Q: What does DFT-r2SCAN give for a neutral Mg interstitial in Mg2CdZnS4 (P3m1) (48-atom cell, from the pure elements) (remark: doubtful: it includes the strain energy of another functional's geometry)?
A: The ΔEf is 1.30 eV.

Q: What does DFT-PBEsol give for the point defect Ca_Ag× (site 2 of 5) in Ca2Ag7Al3 (P2/m, no. 10) (24-atom cell, chemical potentials of the pure elements)?
A: The ΔEf is 0.46 eV.